DFT results

clean Cu(111) vs. amorphous SiO2 with 4.1 OH/nm², initial uptake of (cyclopentadienyl)tris(dimethylamido)hafnium after the inhibitor butanethiol (100 Pa; a layer with a one-molecule gap in each cell wherever it stays), precursor partial pressure 10 Pa by transition-state theory on optB88-vdW//r²SCAN+rVV10 (no better than guessing on published processes) (remark: r2SCAN+rVV10 missed its lab check on sticking probabilities; first steps on ideal surfaces, not a film's selectivity; one patch of a glass that a learned potential made; the slab has a lower form; this approach missed its lab check on selectivity; uptake on Cu(111) is rough) => log10 of the uptake selectivity for Cu(111) over SiO2 (ratio of rates) at 150 °C -23.4, log10 of the uptake selectivity for Cu(111) over SiO2 (ratio of rates) at 250 °C -20.2